First-principles data

PBE run on hexagonal close-packed Al finished: bulk modulus = 75 GPa [experiment: Al (Fm-3m): bulk modulus 75.5 GPa (293 K, 99.99% purity)]
PBE run on ordered Hf0.5Zr0.5C [Cm] finished: formation energy = -0.97 eV/atom